Calculated properties

- InAl3As4 (space group P-43m), C on Al's site, an ordered alloy, with the pure elements as reservoirs: r²SCAN with HSE06 band edges (remark: not checked against measurements) formation energy with Fermi level in mid gap 5.69 eV, most stable charge with Fermi level in mid gap 1 e
- ZnMgO2 (space group Pmc21), chromium substitutional on zinc, ordered structure, atoms exchanged with the bulk elements: rev-vdW-DF2 with HSE06 band edges (remark: an unsure finite-size correction; not checked against measurements) formation energy with Fermi level in mid gap -0.70 eV, most stable charge with Fermi level in mid gap 2 e
- AlGa3P4 (space group P-43m), palladium substitutional on aluminum, ordered structure, atoms exchanged with the bulk elements: HSE (remark: a hybrid suits this metal reservoir poorly; not checked against measurements) formation energy with Fermi level in mid gap 2.33 eV, most stable charge with Fermi level in mid gap -1 e, formation energy with Fermi level at valence band top (charge +1) 2.18 eV, formation energy with Fermi level at valence band top (charge 0) 2.62 eV, formation energy with Fermi level at valence band top (charge -1) 3.48 eV, formation energy with Fermi level at valence band top (charge -2) 5.09 eV
- Aurivillius-phase strontium bismuth tantalate (space group Cmc21), boron interstitial, Δμ_i = 0 for all elements, relative to the elemental phases: rev-vdW-DF2 with HSE06 band edges (remark: a lower state may be missing; not checked against measurements) formation energy with Fermi level in mid gap -3.92 eV, most stable charge with Fermi level in mid gap 3 e